DFT results

When monoclinic CeIn2GaBr6 [P21/c, #14] is calculated with r2SCAN+U, the distance to the convex hull is 66 meV per atom and the theoretical density is 4.30 g cm⁻³.